Simulation summary

an index that was given by hand predicts that CrS4V2 (space group C2/m) (gap: HSE06, wavelength: 248, period: 100, width: 30, height: 150) (remark: with an index that was given by hand) has a wire-grid extinction ratio at 248 nm of 28.3 dB, a wire-grid transmittance at 248 nm of 45 %, a film's refractive index n at 248 nm of 1.98 and a film's extinction coefficient k at 248 nm of 2.19.